Formula & Space group & Method & Shear modulus [GPa] & Young's modulus [GPa] \\
\hline
NaNi$_{3}$O$_{6}$ & C2/m, No. 12 & r2SCAN+U & 44 & 110 \\
IrPO4 & Cmcm & DFT (r2SCAN) & 77 & 197 \\
Cu$_{3}$Mg$_{2}$SbO$_{6}$ & C2/m, No. 12 & r2SCAN+rVV10 & 55 & 144 \\
ZrSi$_{2}$O$_{6}$ & P-31m, No. 162 & DFT (r2SCAN) & 151 & 381 \\
SrMgTe$_{2}$ & R-3m, No. 166 & DFT (r2SCAN) & 23 & 58 \\
RbSc$_{2}$Hf$_{5}$N$_{8}$ & P-3m1, No. 164 & DFT (r2SCAN) & 119 & 294 \\
LiPt & R-3m, No. 166 & DFT (r2SCAN) & 55 & 143 \\
YV$_{3}$O$_{9}$ & C2/c, No. 15 & DFT (r2SCAN) & 17 & 42 \\